We ran SCAN on β-Sn (I41/amd) (+0.5% uniaxial strain along [001]) and found that its density of states within about 0.2 eV of the Fermi level is 0.452 states/eV per atom, its mean Fermi velocity is 13.26 10⁵ m/s, its energy relative to the unstrained cell is 0.175 meV/atom and its uniaxial stress, positive in tension is 0.360 GPa.
When CsRbS (F-43m) is calculated with HSE06 (remark: without LO-TO splitting), the highest zone-center phonon is 133 cm⁻¹.
When In2Pd2Sn (P-3m1) is calculated with PBEsol, the formation energy is -0.5 eV per atom.
When 4H-SZn ([0001] axis strained uniaxially by -0.8%) is calculated with PBEsol, the energy relative to the unstrained cell is 0.534 meV/atom and the uniaxial stress, positive in tension is -0.966 GPa.
We ran DD-PBE0 on O3W (Pm-3m) (+3.6% equibiaxial strain in (111)) and found that its calculated smallest direct gap is 2.225 eV. Measurements on unstrained O3W (P21/c) find a smallest direct gap of 3.5 eV (direct optical gap, photoelectrochemical).
When PdTe2 (Pnnm) is calculated with PBEsol, the lowest optical phonon at the zone centre (negative if imaginary) is 34.73 cm⁻¹.
We ran MACE-MPA-0 (machine-learned potential) on K2O6OsSr (Fm-3m) and found that its lowest optical phonon at the zone centre (negative if imaginary) is -57.49 cm⁻¹.
When Na2ZnSnCl6 (R3) is calculated with r2SCAN, the density is 2.950 g/cm³, the mean distance to the nearest neighbour is 2.564 Å, the lattice constant a is 6.821 Å, the lattice constant c is 18.55 Å and the mean distance from the Zn site to its 6 nearest neighbours is 2.505 Å.